amorphous Hf76Ge24 oxide was studied in r²SCAN+rVV10 (remark: a learned potential made the glass), where its harmonic heat capacity at 500 K equals 0.358 J g⁻¹ K⁻¹ and its harmonic heat capacity at 600 K equals 0.370 J g⁻¹ K⁻¹. a-Ni–Au–P (44 at.% Ni, 31 at.% Au and 25 at.% P) was studied in r2SCAN (remark: a learned potential made the glass; the alloy has partly unmixed), where its harmonic heat capacity at 500 K equals 0.256 J g⁻¹ K⁻¹ and its harmonic heat capacity at 600 K equals 0.258 J g⁻¹ K⁻¹. melt-quenched amorphous SiLiSrOx (Si:Li:Sr = 50:25:25) was studied in r²SCAN+rVV10 (remark: a learned potential made the glass), where its harmonic heat capacity at 100 K equals 0.270 J g⁻¹ K⁻¹, its harmonic heat capacity at 150 K equals 0.404 J g⁻¹ K⁻¹, its harmonic heat capacity at 200 K equals 0.511 J g⁻¹ K⁻¹, its harmonic heat capacity at 250 K equals 0.596 J g⁻¹ K⁻¹, its harmonic heat capacity at room temperature equals 0.664 J g⁻¹ K⁻¹ and its harmonic heat capacity at 400 K equals 0.762 J g⁻¹ K⁻¹. melt-quenched amorphous As–Sb–Te (32 at.% As, 31 at.% Sb and 37 at.% Te) was studied in r²SCAN+rVV10 (remark: a learned potential made the glass), where its harmonic heat capacity at 100 K equals 0.181 J g⁻¹ K⁻¹, its harmonic heat capacity at 150 K equals 0.204 J g⁻¹ K⁻¹, its harmonic heat capacity at 200 K equals 0.214 J g⁻¹ K⁻¹, its harmonic heat capacity at 250 K equals 0.219 J g⁻¹ K⁻¹, its harmonic heat capacity at room temperature equals 0.222 J g⁻¹ K⁻¹ and its harmonic heat capacity at 400 K equals 0.225 J g⁻¹ K⁻¹. a-Fe–W–B (72 at.% Fe, 13 at.% W and 15 at.% B) was studied in r2SCAN (remark: a learned potential made the glass), where its harmonic heat capacity at 500 K equals 0.357 J g⁻¹ K⁻¹ and its harmonic heat capacity at 600 K equals 0.362 J g⁻¹ K⁻¹. Within r2SCAN, amorphous Mo50Si50 (remark: a learned potential made the glass) is found to have a harmonic heat capacity at 100 K of 0.181 J g⁻¹ K⁻¹, a harmonic heat capacity at 150 K of 0.260 J g⁻¹ K⁻¹, a harmonic heat capacity at 200 K of 0.307 J g⁻¹ K⁻¹, a harmonic heat capacity at 250 K of 0.335 J g⁻¹ K⁻¹, a harmonic heat capacity at room temperature of 0.353 J g⁻¹ K⁻¹ and a harmonic heat capacity at 400 K of 0.373 J g⁻¹ K⁻¹. melt-quenched amorphous InMgSnHfOx (In:Mg:Sn:Hf = 35:29:23:13) was studied in r²SCAN+rVV10 (remark: a learned potential made the glass), where its harmonic heat capacity at 100 K equals 0.162 J g⁻¹ K⁻¹, its harmonic heat capacity at 150 K equals 0.246 J g⁻¹ K⁻¹, its harmonic heat capacity at 200 K equals 0.313 J g⁻¹ K⁻¹, its harmonic heat capacity at 250 K equals 0.362 J g⁻¹ K⁻¹, its harmonic heat capacity at room temperature equals 0.397 J g⁻¹ K⁻¹ and its harmonic heat capacity at 400 K equals 0.441 J g⁻¹ K⁻¹. Within r²SCAN+rVV10, melt-quenched amorphous In-Zn-O (cation ratio In:Zn = 79:21) (remark: a learned potential made the glass) is found to have a harmonic heat capacity at 500 K of 0.432 J g⁻¹ K⁻¹ and a harmonic heat capacity at 600 K of 0.443 J g⁻¹ K⁻¹. Within r²SCAN+rVV10, melt-quenched amorphous Hf-Al-O-N (cation ratio Hf:Al = 55:45, N/(N+O) = 0.5) (remark: a learned potential made the glass) is found to have a harmonic heat capacity at 100 K of 0.123 J g⁻¹ K⁻¹, a harmonic heat capacity at 150 K of 0.189 J g⁻¹ K⁻¹, a harmonic heat capacity at 200 K of 0.245 J g⁻¹ K⁻¹, a harmonic heat capacity at 250 K of 0.290 J g⁻¹ K⁻¹, a harmonic heat capacity at room temperature of 0.324 J g⁻¹ K⁻¹ and a harmonic heat capacity at 400 K of 0.370 J g⁻¹ K⁻¹. Within r²SCAN+rVV10, melt-quenched amorphous Ge–As–Se (38 at.% Ge, 7 at.% As and 55 at.% Se) (remark: a learned potential made the glass) is found to have a harmonic heat capacity at 500 K of 0.320 J g⁻¹ K⁻¹ and a harmonic heat capacity at 600 K of 0.322 J g⁻¹ K⁻¹. Within r²SCAN+rVV10, melt-quenched amorphous Si-Al-O-N (cation ratio Si:Al = 76:24, N/(N+O) = 0.18) (remark: a learned potential made the glass) is found to have a harmonic heat capacity at 500 K of 0.977 J g⁻¹ K⁻¹ and a harmonic heat capacity at 600 K of 1.04 J g⁻¹ K⁻¹. Within r²SCAN+rVV10, melt-quenched amorphous Ge–Te–Se–S (13 at.% Ge, 8 at.% Te, 53 at.% Se and 26 at.% S) (remark: a learned potential made the glass) is found to have a harmonic heat capacity at 500 K of 0.348 J g⁻¹ K⁻¹ and a harmonic heat capacity at 600 K of 0.350 J g⁻¹ K⁻¹.